First-principles data

A surface Hf atom (bonded to 5 O, and to C of the adsorbate; 1.8 Å below the adsorbate-free surface's top heavy atom) beside intact adsorbed CH2 on hydroxylated monoclinic HfO2(-111), with 2.3 terminal OH and 2.3 bridging OH per nm² (coverage 0.76 per nm²) was studied in r2SCAN ΔSCF on r2SCAN+rVV10 geometries (remark: its lab check passed, but had no case like this; its calibration, in a metal, may not carry over; at best metastable, as a reacted form is lower; a bond of the surface opens; less sure for a transition metal in a compound), where its core-level Hf 4f7/2 binding energy (from the vacuum level of the adsorbate-free surface, calibrated to one measured line) equals 21.06 eV. Within r2SCAN ΔSCF on r2SCAN+rVV10 geometries, a Hf atom (in a molecule with no bond to the surface; bonded to 3 N and 5 C) of intact adsorbed HfCp(NMe2)3 on β-Si3N4(0001) with 6.0 NH2 and 6.0 NH per nm² (coverage 0.67 per nm²) (remark: its lab check passed, but had no case like this; its calibration, in a metal, may not carry over; less sure for a transition metal in a compound) is found to have a core-level Hf 4f7/2 binding energy (from the vacuum level of the adsorbate-free surface, calibrated to one measured line) of 19.75 eV.